PbCs2SbH (P2_1/m), (010) surface plane, 7.0 Å thick layer by PBEsol+D3(BJ) => E_vac − E_CBM 1.78 eV
InSbSe3, two-dimensional structure by TPSS => E_vac − E_CBM 4.73 eV